At the B3LYP-D4/C-PCM with 12 explicit outer waters level, aqueous-phase [TiO(C2H6O7P2)(H2O)3] (octahedral, singlet, ligand bound by 2 phosphoryl O, protonated at alcohol O and phosphoryl O ×2; ligand, in any protonation state: 1-hydroxyethane-1,1-diphosphonate) shows a mean bond length from Ti to the ligand's phosphoryl O of 1.980 Å, a mean bond length from Ti to oxo of 1.647 Å, a mean bond length from Ti to water of 2.215 Å, a number of hydrogen bonds donated to the outer waters of 7 and a number of hydrogen bonds accepted from the outer waters of 7.
At the RPBE//rev-vdW-DF2 level, SiHF3 adsorbate on PtSi(011) with Si termination, indexed with axes b < a < c (remark: the same calculation in rev-vdW-DF2 missed its lab check) shows an adsorption energy (negative if bound) of 0.10 eV and a formation energy (against HF(g), SiH4(g) and H2(g)) of -3.42 eV.
According to r2SCAN, N impurity at an interstitial site in the Σ75 asymmetric GB of fcc Cu, θ = 52.2°, (3 -4 0)/(2 -11 10) (position 12 in the MLIP stability order of 90 sites (most stable = 1), coverage of 1.04 solute atoms per nm²) (remark: not checked against measurements) has a segregation energy from its most stable site in bulk Cu (negative if bound) of -0.65 eV.
According to DD-PBE0, nitrogen incorporated in place of oxygen in a low-density amorphous InGaZnO4 network (mass density 5.24 g/cm³) (O site with Ga, Zn and In neighbors at 1.91, 1.95 and 2.17 Å in the pristine host, Fermi level at the CBM, relative to ½N2 and ½O2) (remark: a learned potential made the glass; not checked against measurements, and a related check on crystals missed; a single hole may be bound too weakly; one site in one model) has a formation energy (charge 0) of 4.44 eV.
At the HSE06 ΔSCF on r2SCAN geometries level, tungsten on the tin site in rutile SnO2 (P42/mnm) (charge +2, atom: Sn with 6 O at 2.03 to 2.18 Å, 3.2 Å from the defect) (remark: such values missed their lab check, which had only other elements) shows a core-level Sn 3d binding-energy shift (relative to the perfect crystal) of 1.02 eV.
At the PBEsol level, the hop of a host Ti atom into an adjacent Ti vacancy in Ti5Si3 (P63/mcm) (Ti(6g) → equivalent site, jump length 3.22 Å, fractional displacement (-0.25, 0.25, 0)) (remark: not checked against measurements; not relaxed in its magnetic state) shows an energy barrier of 2.12 eV.
At the r2SCAN+rVV10 level, an inhibitor layer of butanethiol (bound by BuSH + F* → C4H9S* + HF) on amorphous HfO2 with 6.7 F per nm² (1.19 nm² cell, 0.8 molecules per nm²) (remark: one patch of a glass that a learned potential made; sensitive to the site; the slab has a lower form; this layer may not form) shows a fraction of the surface covered by the molecules' van der Waals spheres of 0.28, a diameter of the widest opening of 7.9 Å and a mean height of the molecules' top atoms above the surface of 2.8 Å.
At the scalar-relativistic LDA level, an isolated pair of neutral I and Re atoms (lowest electronic state found, relative to the separate atoms) (remark: not checked against measurements) shows an interaction energy (0.9 Å apart) of 488.6 eV, an interaction energy (1 Å apart) of 310.9 eV and an interaction energy (1.1 Å apart) of 200.7 eV.